First-principles data

| compound | space group | system | theory | remark | result |
|---|---|---|---|---|---|
| amorphous In-Ga oxide (In:Ga = 1:2) | - | O atom (bonded to 2 In and 2 Ga at 1.87 to 2.36 Å), defect-free, quenched sample 6 | r2SCAN meta-GGA | such values missed their lab check; a learned potential made the glass | quadrupole coupling C_Q of ¹⁷O -2.56 MHz; field-gradient asymmetry η 0.20 |
| amorphous multicomponent oxide with In, Ga and Zn cations in a mole ratio of 1:3:6 | - | hydroxyl's O at an O vacancy holding two H (charge +2) | LAK ΔSCF on r2SCAN geometries | a learned potential made the glass; without the cell's charged background, about 0.2 eV higher per unit of positive charge; some sites aren't minima in HSE06; some sites include a lasting rearrangement of the glass | core-level O 1s binding-energy shift (relative to its element's mean in the defect-free film, mean over 8 sites) 1.67 eV; core-level O 1s binding-energy shift (relative to its element's mean in the defect-free film, lowest of 8 sites) 1.14 eV; core-level O 1s binding-energy shift (relative to its element's mean in the defect-free film, highest of 8 sites) 2.22 eV |
| InGaZnO4 | P2/m | interstitial O next to interstitial O, with its cations ordered, net spin 1 μB at charge +1 and 0 μB at charge 0 | r2SCAN meta-GGA | one charge is never the lowest (negative U); the pair isn't bound at some charges; one vibration describes it poorly; one charge would lose its carrier to a band; such values missed their lab check | effective phonon energy (charge +1, along the +1/0 configuration coordinate) 21 meV; Huang Rhys factor (charge 0, from the geometry of charge +1) 33; effective phonon energy (charge 0, along the +1/0 configuration coordinate) 32 meV; emission width at 0 K (electron capture at charge +1) 0.38 eV |
| (0001) face of beta-Si3N4 carrying 6.0 NH2 sites and 6.0 NH sites per nm² | - | band of the scissor of NH2 bonded to Si (mixed with the scissor of NH2 bonded to Hf; the lower in wavenumber of 2 such; one mode per cell) at the reacting site before the step N-HfCl(NH2)2* + NH3 → N-Hf(NH2)3* + HCl (earlier: HfCl4 binds at N-H and loses Cl as HCl, then NH3 replaces the grafted group's Cl with NH2, releasing HCl (twice)), lateral cell size 1.5 nm² | GGA-PBEsol | not checked against measurements; rough, from few k-points | infrared intensity (per cell, summed over both in-plane directions) 14 km/mol |
| gaseous AuCl(PH3) | - | name: chloro(phosphine)gold | binary-encounter-Bethe (BEB) theory on G0W0 levels//ωB97X-D3(BJ) | not checked against measurements | peak total electron-impact ionization cross section 15.2 Å²; electron energy at the peak of the ionization cross section 68 eV |
| the reaction Rh(cyclo[CH2CHCHCHCHCH])* → Rh* + cyclo[CH2CHCHCHCHCH]* on Rh(100) | - | - | RPBE//rev-vdW-DF2 | this method puts whole depositions too far uphill; a bond is so stretched that an adsorbate may be little more than its pieces | reaction energy (each species adsorbed separately) -0.29 eV |
| wurtzite AlN | P63mc | Ti on Al's site, net spin 1 μB at charge 0 and 2 μB at charge -1 | HISS | such values missed their lab check | vertical emission energy if radiative (electron capture at charge 0) 0.44 eV; vertical photoionization energy (electron release from charge -1) 2.21 eV; vertical emission energy if radiative (hole capture at charge -1) 4.41 eV; vertical photoionization energy (hole release from charge 0) 6.17 eV |
| cubic Y2O3 | - | interstitial O complexed with Zr incorporated on the Y sublattice, charge state -1, at the Y site coordinated by 6 O at 2.25–2.33 Å | r2SCAN meta-GGA | such values missed their lab check, which had only other elements | initial-state Y 3d binding-energy shift from the perfect crystal (mean over 2 atoms 2.8 Å from the defect's centre, the lower in value of 2 sorts there) -0.29 eV; initial-state Y 3d binding-energy shift from the perfect crystal (one atom 2.8 Å from the defect's centre, the higher in value of 2 sorts there) -0.21 eV; initial-state Y 3d binding-energy shift from the perfect crystal (mean over 2 atoms 3.7 Å from the defect's centre) -0.24 eV; initial-state Y 3d binding-energy shift from the perfect crystal (one atom 5.4 Å from the defect's centre) -0.41 eV |
| Si(100)-(2×1) slab with one NH2 at the same end of every dimer in a row and one H at the opposite end | - | surface N atom (bonded to 2 H, and to C of the adsorbate; 0.8 Å above the adsorbate-free surface's top heavy atom; one of 2 alike) beside reacted hexafluorobutadiene (turned into C4H4F6N2 (with H4N2 from the slab, on Si)), adsorption density 0.85 nm⁻² | r2SCAN+rVV10 | other products may be lower | bond length N-H 1.01 Å; bond length N-C (to the adsorbate) 1.40 Å |
| RhSi | Pnma | Mg migration by the interstitial mechanism, axes b < a < c | PBEsol on r2SCAN geometries | not checked against measurements | migration barrier (along [010]) 0.67 eV; migration barrier (within the (100) plane) 1.01 eV; migration barrier (in all three dimensions) 1.75 eV; solution energy at the highest saddle (against bulk Mg) 3.69 eV; energy of the true interstitial above the lowest form, where it takes a host atom's site 0.13 eV; migration barrier as a true interstitial, never resting on a host atom's site 0.88 eV |
| CH3N(CH2)NH(ads) → CH3N(CH)NH(ads) + H(ads) on the Pt(111) surface | - | - | r2SCAN+rVV10//rev-vdW-DF2 | the same calculation in rev-vdW-DF2 missed its lab check | activation barrier from the adsorbed reactant 0.80 eV |
| sphalerite (ZnS) | - | Rh incorporated on the Zn sublattice | HSE06 hybrid DFT | - | distance from the Rh atom to its nearest neighbour, S (charge +1) 2.27 Å; displacement of the Rh atom from the lattice site (charge +1) 0.02 Å; distance from the Rh atom to its nearest neighbour, S (charge 0) 2.37 Å; displacement of the Rh atom from the lattice site (charge 0) 0.03 Å; distance from the Rh atom to its nearest neighbour, S (charge -1) 2.35 Å; displacement of the Rh atom from the lattice site (charge -1) 0.29 Å |
| CuAu-I ordered InGaAs2 | P-4m2 | Si on In's site next to Zn on Ga's site, In and Ga in alternate (001) planes (the real alloy is mostly random), charge 0, C1 symmetry, local vibrational mode: the 3rd highest of 3 | r2SCAN meta-GGA | - | harmonic wavenumber 347 cm-1; harmonic wavenumber (64-site cell, one k-point) 342 cm-1; harmonic wavenumber (³⁰Si in place of ²⁸Si at the defect's Si) 338 cm-1 |
| GaAs | F-43m, no. 216 | ordered alloy with B on 1 of 8 Ga sites, F-43m Ga7BAs8 cell, zero net charge, [111] tensile loading, transverse and shear stresses relaxed | RPBE | not checked against measurements; the structure may change to another form before the highest stress; the functionals may not fail in the same way; earlier instabilities weren't tested; the guest probably rearranges at a first, lower peak | ideal tensile strength (a later, higher peak of the true stress) 7.97 GPa |
| reaction 5 AlH3(N(CH3)3)(g) + ZrI4(g) → ZrAl3(s) + 2 AlHI2(g) + 5 N(CH3)3(g) + 13/2 H2(g) | - | - | optB88-vdW//rev-vdW-DF2 | this method missed its lab check, putting depositions too far uphill | electronic reaction energy 1.22 eV; reaction free energy with each gas at 1 bar (200 °C) -3.54 eV; reaction free energy with each gas at 1 bar (300 °C) -4.45 eV; reaction free energy with each gas at 1 bar (400 °C) -5.37 eV |
| the first transition state in the aqueous cleavage of the Hf-O bond of HfF3-OSi(OH)3 (a cluster model of a silicate of Hf) by HF | - | 3 further explicit waters, etchant at 1 mol/L, a path on which the metal first binds the new group; at this point: Hf-F forms and H transfer | B3LYP-D4/C-PCM | - | Hf-O distance (bond to the leaving group) 2.037 Å; magnitude of the imaginary frequency 91 cm-1; Hf-F distance (forming bond) 2.807 Å; angle between the forming bond and the bond to the leaving group 70 degrees |